DFT-PBEsol run on fluorite-type PtSn2 (Fm-3m), +2% biaxial strain in the (111) plane, other dimensions held finished: DOS near EF (about ±0.2 eV) = 0.369 states/eV per atom, average Fermi velocity = 8.688 10⁵ m/s, E_strain = 12.62 meV atom⁻¹, average in-plane normal stress (+ tensile, − compressive) = 4.332 GPa